We ran r2SCAN+SOC on the Mg_Ti defect in TiCoNi2Al4 in P4/mmm (1/4 substitution) and found that its energy of substitution is 1.2 eV.
We ran TM on the Cr_Y defect in B1 YN (1/16 substitution) and found that its energy of substitution is 3.9 eV.
We ran HSE12 on ZrNbAlC in P-3m1 and found that its D(E) averaged from about 0.4 eV below to about 0.4 eV above E_F is 0.263 states/eV per atom.
When the Ge_Si defect in a sheet of ScSiSe3 (1/8 substitution) is calculated with r2SCAN+D3(BJ), the energy of substitution is 0.5 eV.
We ran PET-MAD-S 1.6 (machine-learned potential) on ordered In0.2Ga0.8As0.2Sb0.8 in Imm2 and found that its ΔE_f is -0.3 eV per atom.
When IrCo3Ni in Cm is calculated with r2SCAN, the net magnetization is 1.4 μB per atom.
When the Sb_In (q = 0) defect (site 1 of 4) in In4Ga2AsSb5 in P3m1 (36-atom host supercell) is calculated with SOGGA, the computed energy gap between occupied and unoccupied states is 0.000 eV.
When Fe2Ni9Cu in P4/mmm is calculated with r2SCAN, the D(E) averaged from about 0.4 eV below to about 0.4 eV above E_F is 0.696 states/eV per atom, the spin polarisation near the Fermi level is -60.23 % and the highest spin magnetic moment among all atomic sites is 3.095 Bohr magnetons.